Zr4MoC4 in I4/m, no. 87 / r2SCAN / volume 14 A^3/atom